Task: estimate the LDA result for NpOs₂Si₂ (I4/mmm).
Answer: density of states within about 0.2 eV of the Fermi energy 2.294 states/eV per atom, spin polarization near EF 74.40 % and highest spin magnetic moment among all atomic sites 3.235 μB

Q: What does r²SCAN+D3(BJ) give for NpOI (P4/nmm) (remark: doubtful)?
A: The density of states within about 0.2 eV of the Fermi energy is 1.014 states/eV per atom and the spin polarization near EF is 100 %.

Task: estimate the LDA result for MgGa₂Te₄ (I422) (2 GPa).
Answer: density of states within about 0.2 eV of the Fermi energy 0.110 states/eV per atom

Q: What does PBEsol+SOC give for CrTiSiC₃ (P3m1) (in the WTiSiC₃ lattice)?
A: The density of states within about 0.2 eV of the Fermi energy is 0.390 states/eV per atom, the highest spin magnetic moment among all atomic sites is 1.898 μB and the maximum absolute local orbital moment is 0.019 μB.